The reaction O-H* + SiH3Me → O-SiH2Me* + H2 (first ligand exchange) on OH-functionalized amorphous SiO2 (4.1 groups/nm²) (1.45 nm² supercell) was studied in transition-state theory on HSE06-D3(BJ)//r²SCAN+rVV10 (remark: r2SCAN+rVV10 missed its lab check on barriers; one patch of a glass that a learned potential made), where its log10 of the first-order rate constant in s⁻¹ for barrier crossing from the adsorbed state at 300 °C equals -2.1 and its log10 of the first-order rate constant in s⁻¹ for barrier crossing from the adsorbed state at 400 °C equals -0.1.
The reaction GeH3CH3(g) → GeH2CH3* + H* (dissociative adsorption) at two neighbouring rebonded atoms at a step's foot (bare Si and bare Si) on 2×1-reconstructed Si(001) with rebonded SB steps, otherwise H-terminated (4.73 nm² surface cell) was studied in transition-state theory on rev-vdW-DF2//r²SCAN+rVV10 (remark: r2SCAN+rVV10 missed its lab check on barriers), where its log₁₀ of the first-order rate constant for reaction from the adsorbed state, in s⁻¹, at 1000 °C equals 12.1.
Within transition-state theory on RPBE//r²SCAN+rVV10, the reaction GaCH3* → Ga* + CH3* (decomposition of an adsorbed fragment; the group's CH3 moves to a surface Ge atom that is two bonds from its site) bridging the two atoms of one dimer (Ge and Ge) on otherwise bare Si(001)-2×1 with a single-atomic-layer Ge termination (2.36 nm² surface cell) (remark: r2SCAN+rVV10 missed its lab check on barriers; the surface rearranged as it relaxed) is found to have a log₁₀ of the first-order rate constant for crossing the barrier from the start of the path, in s⁻¹, at 400 °C of 6.3, a log₁₀ of the first-order rate constant for crossing the barrier from the start of the path, in s⁻¹, at 600 °C of 7.8, a log₁₀ of the first-order rate constant for crossing the barrier from the start of the path, in s⁻¹, at 800 °C of 8.7 and a log₁₀ of the first-order rate constant for crossing the barrier from the start of the path, in s⁻¹, at 1000 °C of 9.3.